Calculated properties

When the 24 Ga atoms in low-density amorphous structure of InGaZnO4 at 5.53 grams per cubic centimetre (defect-free, melt-quenched sample 4) is calculated with HSE06 on r²SCAN geometries (remark: such values missed their lab check; a learned potential made the glass), the site-averaged absolute value of C_Q for ⁷¹Ga (all Ga sites) is 15.1 MHz and the mean absolute ⁷¹Ga quadrupolar coupling constant C_Q over the 22 sites coordinated by 4 O atoms is 15.8 MHz.